Calculated properties

Compound & Symmetry & Method & Inverse screening length [Å⁻¹] \\
\hline
tetragonal MgCdZn2S4 & I-42m, No. 121 & a fit to the RPA's screening (on r2SCAN's bands) & 1.24 \\
BeGeN2 & Pna21 & a fit to the RPA's screening (on r2SCAN's bands) & 1.47 \\